Within DFT (r2SCAN), the (112) surface of TiNiPt6 (space group P4/mmm) is found to have a surface formation energy of 1.9 J/m2. A (010) slab of ScInTe3 (space group Cmc2_1, #36) was studied in DFT (r2SCAN), where its surface formation energy equals 0.0 J/m2. Within r²SCAN+U, Ca2YMn3O9 (space group Pnma, #62) is found to have an E_f of -2.7 eV atom⁻¹. Within DFT (r2SCAN), defect chalcopyrite mercury gallium selenide (space group I-4, #82) is found to have a reaction energy ΔE_rxn for decomposition releasing Se(s) of 0.74 eV per Se atom and a mass of selenium liberated in step 1 relative to initial sample mass of 13.8 %. neodymium carbodiimide (space group C2/m, #12) was studied in DFT (r2SCAN), where its modulus of rigidity (G) equals 36.2 GPa and its Young's modulus E equals 97 GPa. Within DFT (r2SCAN), NbVSnC (space group P-3m1, #164) (no spin) is found to have a crystallographic density Dx of 7.73 g cm⁻³, a cohesive energy of 5.92 eV atom⁻¹ and a Fermi-level density of states of 0.514 per eV per atom. Within hybrid DFT (HSE06), IrPS (space group P2_13, #198) is found to have a theoretical E_gap of 2.7 eV. Within r²SCAN+rVV10, the (11-1) surface of Sb3Se4 (space group C2/m) is found to have a surface formation energy of 0.2 J/m2.